Calculated properties

When Pt2B (P63/mmc) ((0001)-plane biaxial strain: +2.25%) is calculated with HISS+SOC, the DOS near EF (about ±0.2 eV) is 0.427 states/eV per atom and the average of the two in-plane principal stresses (tension taken as positive) is 7.737 GPa.

When Au2PdCuIn2 (P-4m2) is calculated with r2SCAN+SOC, the DOS near EF (about ±0.2 eV) is 0.366 states/eV per atom.

When WNi3Cu2 (P4/mmm) is calculated with TPSS, the DOS near EF (about ±0.2 eV) is 0.790 states/eV per atom.

We ran HSE06 on CdLaYAl (F-43m) (in the MgLaYAl lattice) and found that its DOS near EF (about ±0.2 eV) is 0.544 states/eV per atom and its mean carrier speed at the Fermi energy is 4.301 10⁵ m/s.

When Ti4AuAsO2 (P-6m2) is calculated with PBEsol, the DOS near EF (about ±0.2 eV) is 0.462 states/eV per atom, the G_VRH is 87.58 GPa, the aggregate Young's modulus Y (VRH) is 226.4 GPa, the C11 is 270.3 GPa, the C12 is 117.8 GPa and the C13 is 139.1 GPa.

We ran HSE03 on Ti3B4 (Immm) and found that its DOS near EF (about ±0.2 eV) is 0.250 states/eV per atom.

When V2Al3 (C2/m) (+2% strain along the [001] axis, no transverse cell relaxation) is calculated with HSE06, the DOS near EF (about ±0.2 eV) is 0.225 states/eV per atom, the strain energy per atom is 4.644 meV atom⁻¹ and the uniaxial stress (tension positive) is 5.118 GPa.

When MgZr2Rh (P4mm) (at 4.5 GPa) is calculated with PBEsol, the DOS near EF (about ±0.2 eV) is 0.471 states/eV per atom and the mean carrier speed at the Fermi energy is 4.156 10⁵ m/s.